DFT results

Compound; Case; Functional; Remark; Result
the transition state of the gas-phase reaction Hf(MeCp)2(CH3)2 + cyclo[OSiH2OSiH2OSiH2] → Hf(OSiH2OSiH2OSiH2(cyclo[C(CH3)CHCHCHCH]))(MeCp)(CH3)2; "singlet path; second reactant: a molecular model of a siloxane ring of three Si; surface modeled: silica"; ωB97X-D3(BJ); another of the model's groups binds in the highest saddle, which may lie too low; "incipient Si–C bond distance 2.05 Å; Mayer bond order of the forming Si-C bond 0.72"
third transition state in the aqueous cleavage of the Si-C bond of SiF3-CH2OH (a cluster model of a low-k film, as made or after a plasma) by HF2⁻; "3 further explicit waters, etchant at 1 mol/L, associative path; at this point: Si-C breaks and H transfer"; B3LYP-D4/C-PCM; -; "Si–C(leaving group) distance 2.268 Å; imag. freq. (abs. value) 1382 cm⁻¹"